InAl2AsSb2 (Imm2) by r2SCAN+rVV10 (remark: doubtful: it includes the strain energy of another functional's geometry) → formation energy -0.30 eV per atom
CaMgSb2 (Pmmn) by PET-OMAD-S (machine-learned potential) → formation energy -0.68 eV per atom
MoReS3Te (Pm) by vdW-DF2 (remark: doubtful: it includes the strain energy of another functional's geometry) → formation energy -0.34 eV per atom
Ta2CrSe4Te2 (P3m1) by PBEsol (remark: not the ground state; doubtful: it includes the strain energy of another functional's geometry) → formation energy -0.53 eV per atom
CaPbSn2Te2S2 (Imma) by LDA (remark: doubtful: it includes the strain energy of another functional's geometry) → formation energy -0.78 eV per atom
Na2AgAsS4 (I-4) by HSE06 → formation energy -0.61 eV per atom
Li2MnBr2Cl2 (Pmm2) by PBEsol → formation energy -1.42 eV per atom
Sr8Te5Se (C2/m) by HSE06 (remark: doubtful: it includes the strain energy of another functional's geometry) → formation energy -1.66 eV per atom
RuNi2Cu2 (R-3m) by r2SCAN+rVV10 → formation energy 0.11 eV per atom
TaPt4Zn3 (P4/mmm) by r2SCAN → formation energy -0.65 eV per atom
Au3Sn2Bi2 (C2/m) by r2SCAN → formation energy -0.06 eV per atom
PbBi2O6 (P-31m) by MACE-MPA-0 (machine-learned potential) → formation energy -1.08 eV per atom
BeZn3SeTe3 (Cm) by SevenNet-l3i5 (machine-learned potential) → formation energy -0.48 eV per atom
Cu5Sn (R32) by HSE06 → formation energy -0.01 eV per atom
Cd4Hg6Se4Te5S (Pm) by r2SCAN → formation energy -0.38 eV per atom
orthorhombic CuGeO3 (Pmma) by rev-vdW-DF2 → formation energy -1.30 eV per atom
AgHS (Aem2) by LDA (remark: doubtful: it includes the strain energy of another functional's geometry) → formation energy -0.15 eV per atom
Zr6NbRh5 (Immm) by PBEsol → formation energy -0.65 eV per atom
Ca3PtGa3Sn2 (P-62m) by r2SCAN → formation energy -0.69 eV per atom
BaAuSn3 (I4mm) by PBEsol → formation energy -0.59 eV per atom
Yb4H4BrCl3 (I4mm) by TPSS (remark: doubtful: it includes the strain energy of another functional's geometry) → formation energy -1.64 eV per atom
K2HfH6 (P-62m) by PET-OMAD-S (machine-learned potential) → formation energy -0.38 eV per atom
Y2GeCl2 (R-3m) by vdW-DF (remark: doubtful: it includes the strain energy of another functional's geometry) → formation energy -1.89 eV per atom
L21 GdPd2In by MS-B86bl (remark: doubtful: it includes the strain energy of another functional's geometry) → formation energy -0.78 eV per atom
Zn2STe (R3m) by r2SCAN → formation energy -0.69 eV per atom
BaAuO2 (C2/m) by SevenNet-0 (machine-learned potential) → formation energy -1.50 eV per atom
Li4SSe (P4/mmm) by LDA (remark: doubtful: it includes the strain energy of another functional's geometry) → formation energy -1.37 eV per atom
Ra2IBr7 (P1) by SCAN+rVV10 (remark: doubtful: it includes the strain energy of another functional's geometry) → formation energy -1.71 eV per atom
YAu2Ga2 (P4/nmm) by PET-MAD-S 1.6 (machine-learned potential) → formation energy -0.69 eV per atom
In4PAs3 (R-3m) by LDA (remark: doubtful: it includes the strain energy of another functional's geometry) → formation energy -0.06 eV per atom
Sc2TeSeCl2 (C2/c) by LDA (remark: doubtful: it includes the strain energy of another functional's geometry) → formation energy -1.97 eV per atom
SrMg2Ir2 (I4/mmm) by HSE06 (remark: doubtful: it includes the strain energy of another functional's geometry) → formation energy -0.26 eV per atom